{"formula": "TiSi", "sg": "R-3m", "xc": "DFT-PBE", "DOS within ~0.2 eV of EF [states/eV per atom]": 0.835, "Fermi-surface average of vF [10⁵ m/s]": 3.950}
{"formula": "LuAgTe2", "sg": "I4/mcm", "xc": "DFT-PBEsol", "formation energy [eV atom⁻¹]": -0.55}